compound  space group  case  method  CBM depth below vacuum [eV]
ordered CdTe$_{0.25}$Se$_{0.75}$  P$\bar{4}$3m, No. 215  (210) face, top layer half a plane of Se, then Cd, Te (out of TeSe) and Cd, from the bulk band edges  r²SCAN+rVV10  5.43
Zr2N2Se  P63/mmc  (10-10) surface, ending in half a plane of Se over ZrN, from the bulk band edges  r²SCAN  4.59